At the LAK on r2SCAN geometries level, an O atom (bonded to 3 In and 1 Zn; 2.65 Å from the defect) at interstitial H (charge +1; as a hydroxyl; nearest metals Zn at 2.4 Å, Zn at 2.4 Å, Zn at 2.4 Å, In at 2.5 Å and In at 2.7 Å) in amorphous In-Zn mixed oxide with a molar In-to-Zn ratio of 1:3 (remark: such values missed their lab check; a learned potential made the glass; the sign means little, as η is near 1) shows a ¹⁷O C_Q of 3.29 MHz.

According to r2SCAN, an O atom (bonded to 4 Zn; 2.66 Å from the defect) at interstitial H (charge -1; as H on metal; nearest metals Ga at 1.6 Å, Zn at 2.1 Å, In at 3.1 Å, Zn at 3.2 Å and In at 3.3 Å) in amorphous In-Ga-Zn oxide (In:Ga:Zn = 3:1:2) (remark: such values missed their lab check; a learned potential made the glass; usually not the lowest form at this charge; includes a lasting rearrangement of the glass) has a ¹⁷O C_Q of -0.95 MHz and a quadrupolar asymmetry of 0.70.

At the HSE06 on r2SCAN geometries level, an O atom (bonded to 3 In and 1 Zn; 2.74 Å from the defect) at interstitial H (charge +1; as a hydroxyl; nearest metals Zn at 2.3 Å, Zn at 2.5 Å, In at 2.5 Å, In at 2.6 Å and In at 2.8 Å) in amorphous InGaZnO$_4$ (a-InGaZnO$_4$) (remark: such values missed their lab check; a learned potential made the glass) shows a ¹⁷O C_Q of -2.98 MHz.

According to r2SCAN with semicore states, an O atom (bonded to 3 Ga at 1.83 to 1.93 Å) (the higher in coupling of 2 such) in amorphous Ga$_2$O$_3$ (a-Ga$_2$O$_3$) (defect-free, quenched sample 2) (remark: such values missed their lab check; a learned potential made the glass) has a ¹⁷O C_Q of 6.50 MHz.

At the r2SCAN level, an O atom (bonded to 1 In, 1 Ga and 1 Zn; 2.98 Å from the defect) at an O vacancy holding one H (charge +1; as H on metal; the missing O was bonded to 3 Ga; nearest metals Ga at 1.7 Å, Ga at 1.9 Å, Ga at 2.0 Å, Zn at 3.5 Å and Zn at 3.5 Å) in amorphous 1:3:2 indium-gallium-zinc oxide (remark: such values missed their lab check; a learned potential made the glass) shows a ¹⁷O C_Q of 4.88 MHz and a quadrupolar asymmetry of 0.29.

According to HSE06 on r2SCAN geometries, an O atom (neighbours Ga at 1.87 Å (which has 4 O), Zn at 1.91 Å (5 O), Zn at 2.15 Å (3 O), In at 2.37 Å (5 O); 3.12 Å from the defect) at an O vacancy holding one H (charge -1; as H on metal; the missing O was bonded to 2 In, 1 Ga and 1 Zn; nearest metals In at 2.1 Å, Zn at 2.1 Å, Ga at 2.1 Å, In at 2.2 Å and Zn at 3.3 Å) in amorphous 2:1:3 indium-gallium-zinc oxide (remark: such values missed their lab check; a learned potential made the glass; metals trap two of the electrons, and in HSE06 such forms are almost never as stable as charge +1; includes a lasting rearrangement of the glass) has a ¹⁷O C_Q of 2.75 MHz and a quadrupolar asymmetry of 0.12.

At the LAK on r2SCAN geometries level, an O atom (bonded to 4 In; to 3 In without the defect; 3.87 Å from the defect) at an O vacancy (charge +2; the missing O was bonded to 2 In and 1 Zn; nearest metals In at 2.1 Å, Zn at 2.2 Å, In at 2.6 Å, In at 3.3 Å and In at 3.4 Å) in amorphous 10:1:1 indium-gallium-zinc oxide (remark: such values missed their lab check; a learned potential made the glass) shows a ¹⁷O C_Q of 3.51 MHz.

According to r2SCAN, an O atom (bonded to 3 In and 1 Ga; 3.92 Å from the defect) at interstitial H (charge +1; as a hydroxyl; nearest metals In at 2.6 Å, Ga at 2.6 Å, In at 2.6 Å, Ga at 2.6 Å and In at 2.9 Å) in amorphous 2:1:1 indium-gallium-zinc oxide (remark: such values missed their lab check; a learned potential made the glass; includes a lasting rearrangement of the glass) has a ¹⁷O C_Q of -2.26 MHz and a quadrupolar asymmetry of 0.42.

At the LAK on r2SCAN geometries level, an O atom (bonded to 2 In and 1 Zn; 2.89 Å from the defect) at an O vacancy holding one H (charge +1; as H on metal; the missing O was bonded to 3 In; nearest metals In at 2.1 Å, In at 2.3 Å, In at 2.6 Å, In at 2.9 Å and In at 3.3 Å) in amorphous In-Ga-Zn oxide (In:Ga:Zn = 5:1:6) (remark: such values missed their lab check; a learned potential made the glass) shows a ¹⁷O C_Q of 4.36 MHz.

According to LAK on r2SCAN geometries, an O atom (bonded to 2 In and 1 Zn; to 2 In, 1 Ga and 1 Zn without the defect; 2.40 Å from the defect) at an O vacancy holding two H (charge 0; as two H on metals; the missing O was bonded to 2 In and 2 Ga; nearest metals Ga at 1.7 Å, Ga at 2.2 Å, In at 2.4 Å, In at 2.4 Å and Zn at 3.6 Å) in amorphous 4:2:3 indium-gallium-zinc oxide (remark: such values missed their lab check; a learned potential made the glass) has a ¹⁷O C_Q of 3.95 MHz.

At the LAK on r2SCAN geometries level, an O atom (bonded to 4 In; 3.97 Å from the defect) at an O vacancy (charge +2; the missing O was bonded to 4 In; nearest metals In at 2.1 Å, In at 2.4 Å, In at 2.5 Å, In at 2.6 Å and Zn at 3.7 Å) in amorphous 5:1:3 indium-gallium-zinc oxide (remark: such values missed their lab check; a learned potential made the glass; the sign means little, as η is near 1) shows a ¹⁷O C_Q of 1.26 MHz.

At the LAK on r2SCAN geometries level, an O atom (bonded to 2 In and 1 Zn; 3.26 Å from the defect) at interstitial H (charge -1; as a hydroxyl; nearest metals In at 2.5 Å, In at 2.6 Å, Zn at 2.6 Å, Zn at 2.8 Å and In at 2.9 Å) in amorphous 1:1:2 indium-gallium-zinc oxide (remark: such values missed their lab check; a learned potential made the glass; metals trap two of the electrons, and in HSE06 such forms are almost never as stable as charge +1) shows a ¹⁷O C_Q of 6.09 MHz.